First-principles data

crystal	symmetry	functional	Voigt–Reuss–Hill shear modulus [GPa]	VRH Young's modulus [GPa]	VRH Poisson's ratio
ordered Sb2Se1.25S1.75	Pm	PET-MAD-S 1.6+D3(BJ) (machine-learned potential)	13.75	34.42	0.252